Calculated properties

DFT-r2SCAN predicts that RbMn(CN)3 [#14] has a V_zz(Rb) of -1.40 ×10²¹ V/m², an electric field gradient asymmetry η at the rubidium nucleus of 0.50, a modulus of the rubidium nuclear quadrupole coupling e²Qq/h of 4.52 MHz and a highest pure quadrupole resonance frequency of rubidium of 2.35 MHz.
DFT-r2SCAN predicts that Y2Pt4In3Si [P-4m2] has a hyperbolic spectral bandwidth Δ(ħω) of 0.00 eV and an average interband contribution to Im(ε) in the 800–2500 nm range of 40.
DFT-HSE06 gives BaNi2Sn2O7 [I4/mmm] a theoretical minimum direct band gap of 3.03 eV and a theoretical fundamental gap including spin–orbit effects of 2.99 eV.
DFT-r2SCAN gives La2ScNi9 [R-3m] a La 5d PDOS at E_F (states/eV/La atom) of 0.32, a La 4f PDOS at E_F (states/eV/La atom) of 0.052, a Sc 3d PDOS at E_F (states/eV/Sc atom) of 0.44 and a Ni 3d PDOS at E_F (states/eV/Ni atom) of 0.61.
DFT-HSE06 predicts that CaB5O7F3 [#36] has a theoretical minimum direct band gap of 8.78 eV and a theoretical fundamental gap including spin–orbit effects of 8.78 eV.
r²SCAN+rVV10 predicts that C22H28N2O4 [#2] has a bulk modulus of 14 GPa.
DFT-r2SCAN predicts that Sc2Pt2Ga3Si [#8] has a DOS at E_F with SOC of 0.25 per eV per atom.
DFT-r2SCAN gives TiRh3Zn2 [#65] an interband imaginary permittivity ε″ at 3 eV of 26 and an interband imaginary permittivity ε″ at 5 eV of 8.6.
r²SCAN+U gives barium hexaferrite (BaFe12O19) a theoretical E_g of 1.80 eV.
DFT-HSE06 predicts that Na2PrErTe4 [P2/m] (remark: 4f levels left out) has a theoretical E_g of 1.72 eV.
DFT-r2SCAN predicts that Ba4InNb3O12 [#229] has a V_zz(Ba) of 0.78 ×10²¹ V/m², an electric field gradient asymmetry η at the barium nucleus of 0.00, a modulus of the barium nuclear quadrupole coupling e²Qq/h of 4.43 MHz, a highest pure quadrupole resonance frequency of barium of 2.22 MHz, a V_zz(In) of 0.00 ×10²¹ V/m² and a V_zz(Nb) of -5.21 ×10²¹ V/m².
DFT-r2SCAN predicts that Ba4CuNb3O12 [#229] has an average electron effective mass of 2.80 m₀.